DFT results

At the DFT-PBEsol level, LaNiAu2(001) surface in Cmcm, no. 63 (film 15.0 angstroms in thickness) shows a surface energy of 1.36 J/m2.

At the r2SCAN+SOC level, MnIr4(001) surface in I4/m, no. 87 (film 3.8 angstroms in thickness) (remark: not the ground state) shows a surface energy of 2.71 J/m2.

According to DFT-HSE06, the (100) surface of TiMo2Al2 in P4/mbm (13.5 Å film) (remark: doubtful: it includes the strain energy of another functional's geometry) has a surface energy of 3.01 J/m2.

According to DFT-HSE06, MgLa2Al(110) surface in Fm-3m, no. 225 (film 8.1 angstroms in thickness) (remark: doubtful: it includes the strain energy of another functional's geometry) has a surface energy of 0.91 J/m2.

According to MACE-MPA-0+D3(BJ) (machine-learned potential), the (101) surface of CsSrBi in P4/nmm (9.6 Å film) has a surface energy of 0.35 J/m2.

According to DFT (LDA), the (11-20) surface of YCu2As2 in P-3m1 (4.0 Å film) (remark: doubtful: it includes the strain energy of another functional's geometry) has a surface energy of 1.10 J/m2.

At the DFT-HSE06 level, Ca4IrCu(001) surface in C2/c, no. 15 (film 10.6 angstroms in thickness) (remark: doubtful: it includes the strain energy of another functional's geometry) shows a surface energy of 0.72 J/m2.

According to DFT-r2SCAN, Zr3Ru2Si4(010) surface in C2/m, no. 12 (film 4.0 angstroms in thickness) has a surface energy of 2.08 J/m2.

According to r2SCAN+SOC, ordered Ga0.6Al0.4P0.8Sb0.2(100) surface in Imm2, no. 44 (film 7.9 angstroms in thickness) (remark: doubtful: it includes the strain energy of another functional's geometry) has a surface energy of 0.80 J/m2.

At the sX-LDA level, MgCuP(11-20) surface in P6_3mc, no. 186 (film 11.8 angstroms in thickness) (remark: doubtful: it includes the strain energy of another functional's geometry) shows a surface energy of 0.80 J/m2.

At the EAM (force field) level, the (001) surface of TaPt in Pmma (14.9 Å film) shows a surface energy of 2.29 J/m2.

According to rigid-ion Morse (force field), zinc metasilicate(11-20) surface in R3m, no. 160 (film 11.0 angstroms in thickness) has a surface energy of 0.33 J/m2.

At the DFT-HSE06 level, the (110) surface of V2AuS4 in Imm2 (12.3 Å film) (remark: doubtful: it includes the strain energy of another functional's geometry) shows a surface energy of 0.75 J/m2.

According to MS-PBEl, LaAuAs(11-20) surface in P3m1, no. 156 (film 8.8 angstroms in thickness) (remark: doubtful: it includes the strain energy of another functional's geometry) has a surface energy of 0.82 J/m2.

At the WC level, Hf2CN4(10-11) surface in P-3m1, no. 164 (film 14.2 angstroms in thickness) (remark: doubtful: it includes the strain energy of another functional's geometry) shows a surface energy of 1.03 J/m2.

According to DFT-r2SCAN, ordered Hf0.5Ti0.5TaGe(100) surface in I4mm, no. 107 (film 3.8 angstroms in thickness) has a surface energy of 2.32 J/m2.

According to DFT (LDA), MgYAl4(100) surface in Immm, no. 71 (film 6.7 angstroms in thickness) (remark: doubtful: it includes the strain energy of another functional's geometry) has a surface energy of 1.23 J/m2.

According to PET-OMAD-S (machine-learned potential), Y2HfGa2(100) surface in P4/mbm, no. 127 (film 7.3 angstroms in thickness) has a surface energy of 1.48 J/m2.

At the DFT-PBEsol level, Ir2Rh(10-10) surface in P-3m1, no. 164 (film 9.3 angstroms in thickness) shows a surface energy of 3.12 J/m2.

At the DFT-r2SCAN level, barium metavanadate(010) surface in C2/m, no. 12 (film 3.7 angstroms in thickness) shows a surface energy of 0.30 J/m2.

At the vdW-DF3-opt2 level, the (11-20) surface of Sc2InS in R3m (3.5 Å film) shows a surface energy of 1.23 J/m2.

According to DFT-PBEsol, Ti3Cu4Si2(10-10) surface in P-62m, no. 189 (film 15.7 angstroms in thickness) has a surface energy of 2.47 J/m2.

At the PET-OMat-S (machine-learned potential) level, the (100) surface of Ca3Ag2Zn in Cmmm (5.1 Å film) shows a surface energy of 0.47 J/m2.

According to DFT-PBEsol, CuFeSb(11-20) surface in R3m, no. 160 (film 6.1 angstroms in thickness) (remark: doubtful: the cells may differ in a second way, such as a distortion that only some of them made, so their differences needn't come from the stated change) has a surface energy of 1.03 J/m2.